compound  symmetry  functional  calculated smallest direct gap from G0W0 with spin-orbit coupling [eV]  calculated difference between the direct and fundamental band gaps (G0W0+SOC) [eV]
NaCdAlF6  Pnma  G₀W₀@r2SCAN (with r2SCAN's spin-orbit coupling added)  9.34  0.07
La₂C₃N₆  C2/m  G₀W₀@r2SCAN (with r2SCAN's spin-orbit coupling added)  4.62  0.05
BiKF₄  P4/mmm  G₀W₀@r2SCAN (with r2SCAN's spin-orbit coupling added)  7.45  1.47
Be₂MgTe₃  Cc  G₀W₀@r2SCAN (with r2SCAN's spin-orbit coupling added)  3.67  0.55